When ScGaO3 in C2/c, No. 15 is calculated with DFT (r2SCAN), the mean Bader atomic volume of scandium is 8.4 Å³, the mean Bader atomic volume of gallium is 8.7 Å³ and the mean Bader atomic volume of oxygen is 13.9 Å³.
When La3ScS6 in Pnnm, No. 58 is calculated with r²SCAN shifted to the HSE06 gap, the theoretical E_onset − E_g is 0.79 eV, the optical absorption edge at 10 μm⁻¹ (direct transitions only) is 3.21 eV, the direct contribution to the absorption coefficient at 589 nm is 0.99 per μm and the ideal solar cell efficiency for a 0.5 μm thick absorber with direct absorption only is 13.3 %.